Sr2YBiO6 (R-3, No. 148) by r2SCAN → V_zz(Bi) 0.29 ×10²¹ V/m², asymmetry parameter of the electric field gradient at Bi 0.00, Bi quadrupolar coupling constant C_Q (absolute value) 2.91 MHz, highest nuclear quadrupole resonance frequency of bismuth 0.486 MHz, V_zz(O) 8.03 ×10²¹ V/m², asymmetry parameter of the electric field gradient at O 0.26
Sc2Pd2Ga3 (C2/m, No. 12) by r2SCAN → V_zz(Sc) -1.20 ×10²¹ V/m², asymmetry parameter of the electric field gradient at Sc 0.40, Sc quadrupolar coupling constant C_Q (absolute value) 6.39 MHz, highest nuclear quadrupole resonance frequency of scandium 1.35 MHz, V_zz(Pd) 3.21 ×10²¹ V/m², asymmetry parameter of the electric field gradient at Pd 0.54
Zr2In (C2/m, No. 12) by r2SCAN → V_zz(In) 8.08 ×10²¹ V/m², asymmetry parameter of the electric field gradient at In 0.80, In quadrupolar coupling constant C_Q (absolute value) 151 MHz, highest nuclear quadrupole resonance frequency of indium 23.8 MHz
MgSnTeO6 (P-31c, No. 163) by r2SCAN → V_zz(Mg) 0.56 ×10²¹ V/m², asymmetry parameter of the electric field gradient at Mg 0.00, Mg quadrupolar coupling constant C_Q (absolute value) 2.71 MHz, highest nuclear quadrupole resonance frequency of magnesium 0.813 MHz, V_zz(Sn) -0.152 ×10²¹ V/m², asymmetry parameter of the electric field gradient at Sn 0.00
Zr5C4N (Immm, No. 71) by r2SCAN → V_zz(N) 0.65 ×10²¹ V/m², asymmetry parameter of the electric field gradient at N 0.79, N quadrupolar coupling constant C_Q (absolute value) 0.320 MHz, highest nuclear quadrupole resonance frequency of nitrogen 0.303 MHz
CaAu3Ge2 (C2/m, No. 12) by r2SCAN → V_zz(Ca) 1.53 ×10²¹ V/m², asymmetry parameter of the electric field gradient at Ca 0.18, Ca quadrupolar coupling constant C_Q (absolute value) 1.51 MHz, highest nuclear quadrupole resonance frequency of calcium 0.323 MHz
C2H10ClFeN6O3S2 (P-1, No. 2) by r2SCAN+rVV10 → V_zz(Fe) -6.75 ×10²¹ V/m², asymmetry parameter of the electric field gradient at Fe 0.62, V_zz(Cl) 1.27 ×10²¹ V/m², asymmetry parameter of the electric field gradient at Cl 0.92, Cl quadrupolar coupling constant C_Q (absolute value) 2.51 MHz, highest nuclear quadrupole resonance frequency of chlorine 1.42 MHz
C6H12O4S (P21, No. 4) by r2SCAN+rVV10 → V_zz(S) -26.5 ×10²¹ V/m², asymmetry parameter of the electric field gradient at S 0.59, S quadrupolar coupling constant C_Q (absolute value) 44.5 MHz, highest nuclear quadrupole resonance frequency of sulfur 23.5 MHz
Sr3Co2Ni4P6 (Immm, No. 71) by r2SCAN → V_zz(Co) -2.88 ×10²¹ V/m², asymmetry parameter of the electric field gradient at Co 0.37, Co quadrupolar coupling constant C_Q (absolute value) 29.2 MHz, highest nuclear quadrupole resonance frequency of cobalt 6.17 MHz, V_zz(Ni) 1.16 ×10²¹ V/m², asymmetry parameter of the electric field gradient at Ni 0.48
BaZn11 (I41/amd, No. 141) by r2SCAN → V_zz(Ba) -0.83 ×10²¹ V/m², asymmetry parameter of the electric field gradient at Ba 0.00, Ba quadrupolar coupling constant C_Q (absolute value) 4.73 MHz, highest nuclear quadrupole resonance frequency of barium 2.36 MHz
LiCaGe (Pnma, No. 62) by r2SCAN → V_zz(Li) 0.05 ×10²¹ V/m², asymmetry parameter of the electric field gradient at Li 0.66, Li quadrupolar coupling constant C_Q (absolute value) 0.049 MHz, highest nuclear quadrupole resonance frequency of lithium 0.026 MHz, V_zz(Ca) 0.77 ×10²¹ V/m², asymmetry parameter of the electric field gradient at Ca 0.48
V2CuAl (P4/mmm, No. 123) by r2SCAN → V_zz(V) -0.79 ×10²¹ V/m², asymmetry parameter of the electric field gradient at V 0.19, V quadrupolar coupling constant C_Q (absolute value) 0.990 MHz, highest nuclear quadrupole resonance frequency of vanadium 0.211 MHz, V_zz(Cu) -5.33 ×10²¹ V/m², asymmetry parameter of the electric field gradient at Cu 0.00
LiCa3Bi2H (Pnma, No. 62) by r2SCAN+rVV10 → V_zz(Li) 0.114 ×10²¹ V/m², asymmetry parameter of the electric field gradient at Li 0.40, Li quadrupolar coupling constant C_Q (absolute value) 0.110 MHz, highest nuclear quadrupole resonance frequency of lithium 0.057 MHz, V_zz(H) 0.042 ×10²¹ V/m², asymmetry parameter of the electric field gradient at H 0.86
HfZr5Al3 (P63/mcm, No. 193) by r2SCAN → V_zz(Hf) 1.07 ×10²¹ V/m², asymmetry parameter of the electric field gradient at Hf 0.00, Hf quadrupolar coupling constant C_Q (absolute value) 87.3 MHz, highest nuclear quadrupole resonance frequency of hafnium 18.7 MHz, V_zz(Al) 0.65 ×10²¹ V/m², asymmetry parameter of the electric field gradient at Al 0.50
Rb2BeH4 (Pnma, No. 62) by r2SCAN → V_zz(Be) 0.037 ×10²¹ V/m², asymmetry parameter of the electric field gradient at Be 0.57, Be quadrupolar coupling constant C_Q (absolute value) 0.048 MHz, highest nuclear quadrupole resonance frequency of beryllium 0.025 MHz
Sc3Ni4Sn2 (P-3m1, No. 164) by r2SCAN → V_zz(Sn) -4.48 ×10²¹ V/m², asymmetry parameter of the electric field gradient at Sn 0.00